| formula | symmetry | case | functional | remark | result |
|---|---|---|---|---|---|
| Cu4HfSc | P4/mmm | using the ScHfAu4 cell parameters | r²SCAN | - | density of states within about 0.2 eV of the Fermi energy 0.379 states/eV per atom; unscreened plasma energy averaged over polarisation directions 3.302 eV; basal-plane Drude plasma energy ħω_p 3.744 eV; product of resistivity and electron mean free path, averaged over directions 22.73 10⁻¹⁶ Ω m²; basal-plane ρλ 17.15 10⁻¹⁶ Ω m² |
| PdLiP | F-43m | using the CuPdP cell parameters | r²SCAN | - | density of states within about 0.2 eV of the Fermi energy 0.495 states/eV per atom; mean Fermi velocity ⟨v_F⟩ 7.553 10⁵ m/s; unscreened plasma energy averaged over polarisation directions 7.359 eV; product of resistivity and electron mean free path, averaged over directions 7.245 10⁻¹⁶ Ω m² |
| AlInPt2Cd4 | P-6m2 | using the Mg4Pt2InAl cell parameters | GGA-PBEsol | - | density of states within about 0.2 eV of the Fermi energy 0.233 states/eV per atom |
| Ru6HfTa | P4/mmm | - | BEEF-vdW | - | density of states within about 0.2 eV of the Fermi energy 1.259 states/eV per atom |
| In2LaGe2 | P-3m1 | - | optB88-vdW | - | density of states within about 0.2 eV of the Fermi energy 0.403 states/eV per atom |
| Pt3Rh | I4/mmm | - | optB88-vdW | - | density of states within about 0.2 eV of the Fermi energy 1.988 states/eV per atom; mean Fermi velocity ⟨v_F⟩ 3.278 10⁵ m/s |
| WGe2 (tungsten digermanide) | I4/mmm | -1% uniaxial deformation along [110] | v2-sregTM | - | density of states within about 0.2 eV of the Fermi energy 0.249 states/eV per atom; mean Fermi velocity ⟨v_F⟩ 4.513 10⁵ m/s |
| MnNi2 | C2/m | - | r2SCAN+rVV10 | not the ground state | density of states within about 0.2 eV of the Fermi energy 0.498 states/eV per atom; spin polarization P close to the Fermi level -38.35 %; highest spin moment of any atom 3.637 μ_B |
| BiGeTe2 | R-3m | - | vdW-DF | - | density of states within about 0.2 eV of the Fermi energy 0.827 states/eV per atom; mean Fermi velocity ⟨v_F⟩ 7.387 10⁵ m/s |
| SnZnSe | P3m1 | - | r²SCAN | - | density of states within about 0.2 eV of the Fermi energy 0.332 states/eV per atom; mean Fermi velocity ⟨v_F⟩ 8.363 10⁵ m/s |
| HfTiSb | P4/nmm | - | HSE12s | - | density of states within about 0.2 eV of the Fermi energy 0.447 states/eV per atom |
| Zn2RhV5 | P-4m2 | - | LDA | - | density of states within about 0.2 eV of the Fermi energy 1.258 states/eV per atom |
| Fe2Sr2OS2H2 | I4/mmm | using the Sr2Fe2OS2F2 cell parameters | TM | - | density of states within about 0.2 eV of the Fermi energy 0.394 states/eV per atom; spin polarization P close to the Fermi level -24.60 %; highest spin moment of any atom 3.367 μ_B |
| InAgZnCa | F-43m | using the CaAuAgIn cell parameters | LDA (VWN) | - | density of states within about 0.2 eV of the Fermi energy 0.351 states/eV per atom; mean Fermi velocity ⟨v_F⟩ 8.718 10⁵ m/s |
| CuPt4Ta3 | Pmmm | using the Ta3Ru4Cu cell parameters | LDA | - | density of states within about 0.2 eV of the Fermi energy 0.702 states/eV per atom |
| CuTi4C2Sb | P-6m2 | - | BLYP | - | density of states within about 0.2 eV of the Fermi energy 0.761 states/eV per atom |